Simulation summary

According to r²SCAN, CaLaRhCu (Amm2) has a perceptual lightness L* of 77, a CIELAB red-green coordinate a* of 0.00, a b* value of 0.00 and a CIELAB chroma C* of 1.
At the r²SCAN level, Zr6NiAu2 (P-62m) shows a perceptual lightness L* of 81, a CIELAB red-green coordinate a* of -4, a b* value of 4 and a CIELAB chroma C* of 6.